## Sc2Fe2CSn2 in C2/m, ferromagnetically ordered
PBEsol results
volume: 16.1 Å³ per atom

## ScAg5 in C2/m, (010) in-plane biaxial strain of +1%
PBEsol results
volume: 17.3 Å³ per atom